Calculated properties

1. amorphous SiO2 with 4.1 OH per nm², reaction [C11H19O2]* + RuO4 → [C11H19O2]O2RuO2* at a full inhibitor layer of 2,2,6,6-tetramethyl-3,5-heptanedione (enol) (bound by Hthd + OH* → C11H19O2* + H2O; 1.4 per nm²), less one molecule per cell,, 1.45 nm² cell, gas at 10 Pa: transition-state theory on r2SCAN+rVV10 (remark: not checked against measurements; an unconfirmed saddle; one patch of a glass that a learned potential made; the slab has a lower form; with estimated vibrations) activation energy for reaction out of the adsorbed state from the Arrhenius equation at 250 °C 0.40 eV, log10 of the first-order pre-exponential factor for reaction of the adsorbed species in s⁻¹ at 250 °C 11.8, log k (base 10, k in s⁻¹) for the surface reaction from the adsorbed state at 250 °C 7.9, log10 of forward reaction events per site per second at 250 °C, disregarding the reverse reaction 1.6